We ran r²SCAN+rVV10 with HSE06 band edges on P4/mmm TiAlN2(001) [rock salt (100)] on P-4m2 AlInAs2(001) [zincblende (100)] (remark: this method failed a lab check: a barrier's change between two metals on one substrate) and found that its n-type SBH is 0.580 eV and its p-type SBH is 0.818 eV. We ran r²SCAN+rVV10 on the Cu (111)/1L ZrSe2 junction and found that its unrelaxed work of adhesion is 1.05 J/m², its monolayer–substrate separation is 2.34 Å, its contact work function is 4.91 eV and its vacuum-level shift ΔE_vac upon sheet adsorption is 0.0660 eV. When Pnma SrSnO3 (001) on top of Pm-3m SrTiO3 (110), fit 2 is calculated with r²SCAN+rVV10, the W_sep is 3.14 J/m², the shortest distance across the interface is 1.95 Å and the interface dipole is 0.142 eV. We ran HSE06 + SOC on In0.1875Al0.6875Ga0.125As/GaAs on GaAs(001) and found that its conduction-band edge of GaAs above that of In0.1875Al0.6875Ga0.125As is -0.219 eV, its valence-band edge of In0.1875Al0.6875Ga0.125As above that of GaAs is -0.320 eV, its calculated energy gap of In0.1875Al0.6875Ga0.125As is 1.84 eV and its calculated energy gap of GaAs is 1.30 eV. When Fm-3m Pt(111) on I222 Ag2BaSnSe4(010) is calculated with r²SCAN+rVV10 (remark: this method failed a lab check: work of separation), the W_sep is 1.69 J/m². We ran r²SCAN+rVV10 with HSE06 band edges on InOBr/GaS bilayer (remark: this method failed a lab check: barrier for holes) and found that its valence-band edge of GaS above that of InOBr is 1.13 eV. We ran r²SCAN+rVV10 with HSE06 band edges on Pnma InSbS3(001) on P-3m1 SnS2(0001) and found that its valence-band edge of InSbS3 above that of SnS2 is 0.721 eV and its conduction-band edge of InSbS3 above that of SnS2 is 0.590 eV. We ran r²SCAN+U on double perovskite Ba2NiMoO6 [Fm-3m] and found that its shear modulus is 77 GPa and its E-modulus is 195 GPa. We ran HSE06 + SOC on In0.4375Ga0.5625As/InAs0.8125P0.1875 on InP(001) and found that its conduction-band edge of InAs0.8125P0.1875 above that of In0.4375Ga0.5625As is -0.0864 eV, its valence-band edge of In0.4375Ga0.5625As above that of InAs0.8125P0.1875 is -0.0304 eV, its calculated energy gap of In0.4375Ga0.5625As is 0.627 eV and its calculated energy gap of InAs0.8125P0.1875 is 0.511 eV. We ran r²SCAN on Sr2Cr3As2O2 [I4/mmm] and found that its total magnetic moment per atom is 0.00 μB per atom. When C2/m Y2Si2O7(110) on F-43m InAs(110) is calculated with r²SCAN+rVV10 with HSE06 band edges, the valence-band edge of Y2Si2O7 above that of InAs is -3.04 eV and the conduction-band edge of Y2Si2O7 above that of InAs is 3.29 eV. When R32 Ni3Se2 (10-11) on top of P6/mmm TaB2 (10-11) is calculated with r²SCAN+rVV10, the W_sep is 1.67 J/m², the shortest distance across the interface is 1.98 Å and the V_CPD is 0.126 eV. We ran r²SCAN+rVV10 on Fm-3m Pt (100) on top of Pm-3m HoHg (100) and found that its W_sep is 5.43 J/m², its shortest distance across the interface is 2.54 Å and its V_CPD is 2.40 eV. We ran r²SCAN+rVV10 on a film of Ni (111) on scheelite-structured LiYF4 (112) and found that its equilibrium interfacial distance d0 is 1.99 Å. We ran r²SCAN+rVV10 with HSE06 band edges on the Fm-3m ScSe (100)/Pnma Ca2GeO4 (010) interface (remark: this method failed a lab check: a barrier's change between two metals on one substrate) and found that its n-type SBH is 0.632 eV and its p-type SBH is 4.82 eV. When Pm-3m CsPbBr3 (100) on top of Fd-3m ZnCr2O4 (100) is calculated with r²SCAN+rVV10 with HSE06 band edges, the valence-band edge of CsPbBr3 above that of ZnCr2O4 is 1.50 eV and the conduction-band edge of CsPbBr3 above that of ZnCr2O4 is -1.74 eV. We ran r²SCAN+rVV10 on Fm-3m BaS(100) on P63mc AlN(10-10) and found that its W_sep is 0.822 J/m², its shortest distance across the interface is 2.43 Å and its interface dipole is -1.40 eV. We ran r²SCAN+rVV10 on Fm-3m Cu (100) on top of P-4m2 Ga2AsP (100) [zincblende (110)], fit 2 (remark: this method failed a lab check: work of separation) and found that its W_sep is 1.78 J/m². We ran r²SCAN+rVV10 on Fm-3m HoTe (100) on top of P-4m2 AlGaAs2 (100) [zincblende (110)] and found that its shortest distance across the interface is 2.67 Å and its interface dipole is -1.42 eV. Experimentally, Ni on ZrO2 has a work of adhesion of 0.9 J/m² (liquid metal). We ran r²SCAN+rVV10 on a film of Ni (001) on ZrO2 (001) (baddeleyite type) (remark: this method failed a lab check: a work of adhesion's change between two substrates) and found that its W_sep is 1.90 J/m², its Wad (capped at 2γ_metal) is 1.90 J/m² and its Young contact angle θY is 110 degrees. We ran r²SCAN+rVV10 with HSE06 band edges on P-4m2 HgCdTe2 (100) [zincblende (110)] on top of Fm-3m ThO2 (110) and found that its valence-band edge of HgCdTe2 above that of ThO2 is 1.95 eV and its conduction-band edge of HgCdTe2 above that of ThO2 is -3.65 eV. We ran r²SCAN on the (102) surface of tetragonal Bi1 Cu1 O1 Te1 [No. 129] and found that its surface energy per unit area is 0.33 J/m². When the (111) surface of TiW4 [C2/m] is calculated with r²SCAN, the WF is 4.81 eV. We ran r²SCAN+rVV10 on Pnma BaI2 (101) on top of R-3c Al2O3 (01-12) and found that its W_sep is 0.537 J/m², its shortest distance across the interface is 2.66 Å and its interface dipole is -0.345 eV. We ran r²SCAN+rVV10 on P6_3/mmc Ti3Al (10-10) on top of P4_2/mnm IrO2 (101) and found that its W_sep is 5.91 J/m², its shortest distance across the interface is 1.98 Å and its V_CPD is -1.37 eV. We ran r²SCAN+rVV10 on a film of Cu (111) on rock salt-structured KCl (110) (remark: this method failed a lab check: a work of adhesion's change between two substrates) and found that its W_sep is 0.460 J/m², its Wad (capped at 2γ_metal) is 0.458 J/m² and its Young contact angle θY is 139 degrees. We ran r²SCAN+rVV10 on Fd-3m ZnFe2O4 (100) on top of Fdd2 Ba3P4 (110) and found that its W_sep is 1.97 J/m² and its shortest distance across the interface is 2.41 Å. When Fm-3m Cu (110) on top of Fm-3m Rb2TeCl6 (111), fit 3 is calculated with r²SCAN+rVV10 (remark: this method failed a lab check: work of separation), the W_sep is 0.978 J/m². When orthorhombic C2 Co1 Lu1 [No. 38] is calculated with r²SCAN+rVV10, the bulk modulus K is 194 GPa. When a NbW electrode on SiO2 is calculated with r²SCAN with HSE06 band edges (remark: a learned potential made the glass; doubtful), the p-type SBH is 5.43 eV. When Fd-3m LaPt2 (110) on top of Ia-3 La2O3 (110) is calculated with r²SCAN+rVV10 (remark: this method failed a lab check: work of separation), the W_sep is 1.53 J/m². We ran r²SCAN+rVV10 on Pm-3m ScAl3 (111) on top of P-3m1 ZrSe2 (0001) (remark: this method failed a lab check: work of separation) and found that its W_sep is 0.708 J/m².